Simulation summary

bare InP (110) substrate, surface In atom (bonded to 3 P, and to O of the adsorbate; 2.5 Å below the adsorbate-free surface's top heavy atom) beside intact adsorbed O2, adsorbed at an areal density of 0.68/nm²; r²SCAN+rVV10 (remark: a bond of the surface opens); shortest bond length In-P 2.51 Å; longest bond length In-P 2.54 Å; bond length In-O (to the adsorbate) 2.14 Å